Calculated properties

Stillinger-Weber (force field) gives monoclinic ordered Hg$_{0.4}$Zn$_{0.6}$Te$_{0.4}$S$_{0.2}$Se$_{0.4}$ (Cm) a ΔH$_{mix}$ relative to Hg$_{2}$Zn$_{3}$S$_{3}$Se$_{2}$ (R3m) and Hg$_{2}$Zn$_{3}$Te$_{3}$Se$_{2}$ (R3m) of 15.67 meV atom⁻¹.